First-principles data

crystal; symmetry; functional; remark; total energy with respect to the I-4m2 structure [meV atom⁻¹]
ordered Sn0.5Ge0.5; P63/mmc, No. 194; rev-vdW-DF2; doubtful: it includes the strain energy of another functional's geometry; 38.37
GeSb2Se4; R-3m, No. 166; DFT (LDA); doubtful: it includes the strain energy of another functional's geometry; 86.56
SiGa; Pm-3m, No. 221; PW91; doubtful: it includes the strain energy of another functional's geometry; 150.2
wurtzite Si0.5Ge0.5; -; GFN1-xTB (tight binding); -; -407.8
SiIn; F-43m, No. 216; DFT (r2SCAN); doubtful: it includes the strain energy of another functional's geometry; 4.76
ordered Si0.5Sn0.5; F-43m, No. 216; optB88-vdW; -; -231.9
SiPb; P63mc, No. 186; DFT (r2SCAN); doubtful: it includes the strain energy of another functional's geometry; -171.8
GeSb2Te4; R3m; r2SCAN+rVV10; -; -103.5